DFT results

At the WC level, the (010) surface of monoclinic Ag2HgGeSSe3 (space group Cm, No. 8) (16.6 Å film) (remark: doubtful: it includes the strain energy of another functional's geometry) shows a surface energy of 0.42 J/m².

At the HSE06 hybrid DFT level, the (0001) surface of hexagonal Ti4Al3 (space group P63/m, No. 176) (6.7 Å film) shows a density of states within about 0.2 eV of the Fermi level of 0.715 states/eV per atom.

At the GGA-PBEsol level, MgSc5Se6 (space group C2/m) shows an energy of formation of -1.58 eV per atom.

According to HSE06 hybrid DFT, an In atom occupying a Ge lattice site in tetragonal ZrCuGe (space group I4/mmm, No. 139) (1 in 10) has a substitution energy of 1.70 eV.

According to HSE06 hybrid DFT, a neutral Se vacancy (next to 6 Zr) in ZrTiCSe (space group P-6m2) (32-atom cell) has a density of states within about 0.4 eV of the Fermi level of 0.264 states/eV per atom.

According to GGA-PBEsol, zircon-type yttrium arsenate (space group I41/amd, No. 141) has a mean electronic relative permittivity of 3.648, a long-wavelength refractive index (mean over directions) of 1.910 and a birefringence (extraordinary less ordinary index) of 0.137.

At the GGA-PBEsol level, Sn2Mo2S7Te (space group Cm) shows a density of states within about 0.4 eV of the Fermi level of 0.410 states/eV per atom.

At the r2SCAN meta-GGA level, a Ru atom occupying a Cu lattice site in orthorhombic SrCu2O3 (space group Cmmm, No. 65) (1 in 12) (remark: doubtful: two programs disagree under PBEsol) shows a density of states within about 0.4 eV of the Fermi level of 0.193 states/eV per atom, a net spin moment of the cell of 2.783 μB and a largest spin moment on one atom of 1.829 μB.